Simulation summary

Crystal & Space group & System & Functional & Mean nearest-neighbour (NN) spacing [Å] & Distance from nitrogen to the closest atom in its first coordination shell [Å] & Maximum distance from N to its first-shell neighbors [Å] \\
\hline
beta-Sn3N4 & P63/m & +1.5% uniaxial strain along [11-20], other dimensions held & DFT (PBE) & 2.061 & 2.058 & 2.087 \\